First-principles data

Formula, Symmetry, Functional, Cohesive energy per atom with spin-orbit coupling (SOC) [eV/atom]
La2WO6, Pmn21, DFT (r2SCAN), 6.86
sodium hexahydroxyplatinate(IV), No. 147, r²SCAN+rVV10, 3.83
LiIrF6, R-3, DFT (r2SCAN), 3.78
Ca2ScOsO6, P21/c, DFT (r2SCAN), 6.09